DFT results

La4InAgS8 (space group F-43m) was studied in revTPSS (remark: doubtful: it includes the strain energy of another functional's geometry), where its mixing energy relative to La5AgS8 and In5AgS8 in the F-43m structure equals 21.08 meV per atom.